Simulation summary

At the r2SCAN level, a Zn atom (neighbours O at 1.97, 2.00 and 2.01 Å; H at 1.72 Å; nearest metal Zn at 2.77 Å; 1.72 Å from the defect) at interstitial H (charge -1; as H on metal; nearest metals Zn at 1.7 Å, Zn at 1.8 Å, Ga at 3.0 Å, Ga at 3.0 Å and Zn at 3.2 Å) in non-crystalline InGaZnO4 (remark: not checked against measurements; a learned potential made the glass; usually not the lowest form at this charge; without the cell's charged background, about 0.2 eV higher per unit of positive charge; with the core hole its sign may differ) shows an initial-state Zn 1s binding-energy shift (relative to its element's mean in the defect-free film) of 0.24 eV and an initial-state Zn 1s binding-energy shift (relative to the same atom without the defect) of 0.20 eV.